DFT results

compound & system & functional & remark & defect level (+1/-1) above E$_V$ of a-In$_3$GaZn$_2$O$_8$ [eV] & energy from the +1/-1 transition level up to the amorphous In$_3$GaZn$_2$O$_8$ CBM [eV] & defect level (+1/-1) above E$_V$ of a-HfO$_2$ [eV] & energy from the +1/-1 transition level up to the amorphous HfO$_2$ CBM [eV] \\
\hline
H interstitial near the amorphous HfO$_2$/amorphous In$_3$GaZn$_2$O$_8$ interface & 0.8 Å into the amorphous In3GaZn2O8 from interface 2, bonded to 1 O at charge +1, bonded to 1 In at charge -1 & HSE06 & one site in one model; one charge is only metastable; this method missed its lab check & 3.57 & -1.31 & 3.56 & 1.99 \\